crystal & case & theory & remark & XPS chemical shift of Al 2p3/2 from the substrate component [eV] \\
\hline
F-covered AlN(0001) (3 F per 4 topmost Al) & surface Al atom (bonded to 3 N, and to O of the adsorbate; 1.8 Å below the adsorbate-free surface's top heavy atom; Al-N 1.88 to 1.89 Å, Al-adsorbate O 1.77 Å) beside intact adsorbed acetylacetone (enol), surface concentration Γ = 1.00 nm⁻² & PBEsol ΔSCF on r2SCAN+rVV10 geometries & its lab check passed, but had no case like this; the slab has an unscreened polarization field; the slab's own field lowers the top's lines by roughly 0.55 eV against the substrate's; a bond of the surface opens & -0.01 \\